DFT results

We ran r2SCAN on a two-dimensional structure of Ge and found that its density of states within about 0.2 eV of the Fermi level is 0.102 states/eV per atom and its mean in-plane Young's modulus of the sheet is 58.54 N/m.

We ran vdW-DF-cx on AgCuAu2Sn2 [Immm] (-2% biaxial strain in the (010) plane) (remark: doubtful: it relaxed to a cell whose proportions differ from the given one's by over 8%) and found that its density of states within about 0.2 eV of the Fermi level is 0.333 states/eV per atom, its energy relative to the unstrained cell is 5.882 meV/atom and its mean in-plane stress, positive in tension is -2.400 GPa.